- BaFeAsF (P4/nmm): r2SCAN shifted to the HSE06 gap calculated onset above band gap 0.15 eV, onset of direct absorption at 10 per μm 2.42 eV, direct absorption at 589 nm 9.0 per μm, efficiency of an ideal solar cell 0.5 μm thick by direct absorption 24.8 %
- C9H11N3S2 (P-1, No. 2): r2SCAN+rVV10 shifted to the HSE06 gap calculated onset above band gap 0.16 eV
- PuS2Cl2 (C2/m, No. 12): r2SCAN+rVV10 shifted to the HSE06 gap calculated onset above band gap 0.18 eV, direct absorption at 589 nm 24 per μm
- Co(O2)F2 (P2/c, No. 13): r2SCAN+U+rVV10 shifted to the HSE06 gap calculated onset above band gap 0.05 eV
- zircon-type PrCrO4: r2SCAN+U shifted to the HSE06 gap (remark: 4f levels left out) calculated onset above band gap 0.13 eV, onset of direct absorption at 10 per μm 4.25 eV, direct absorption at 589 nm 0.00 per μm, efficiency of an ideal solar cell 0.5 μm thick by direct absorption 7.3 %
- K2CdBiH (P21/m): r2SCAN+rVV10 shifted to the HSE06 gap calculated onset above band gap 0.17 eV, direct absorption at 589 nm 16 per μm
- Rb2ZrBr8 (C2/m): r2SCAN+rVV10 shifted to the HSE06 gap calculated onset above band gap 0.51 eV
- C15H10BrClO (P-1): r2SCAN+rVV10 shifted to the HSE06 gap calculated onset above band gap 0.16 eV